DFT results

With r²SCAN, we obtain for AcNbO4 in P2/c a modulus of rigidity (G) of 47 GPa and an elastic modulus of 125 GPa.